Simulation summary

reaction Ir(EtCp)(chd)* → Ir(EtCp)* + chd* on Ir(111) precovered with 5.6 NH per nm², 1.61 nm² cell, chd: 1,3-cyclohexadiene | r2SCAN+rVV10//rev-vdW-DF2 (remark: the same calculation in rev-vdW-DF2 missed its lab check on clean surfaces' barriers; the surface itself rearranges; counts from the reactant's rearranged layer; the top may be too high, as its layer is in a higher form than the reactant's; the search may have missed a lower arrangement of the layer; the clean surface's value is doubtful; DFT didn't follow the whole path; it binds differently on the clean surface) | ETS(covered) − ETS(clean), both relative to the gas phase 2.42 eV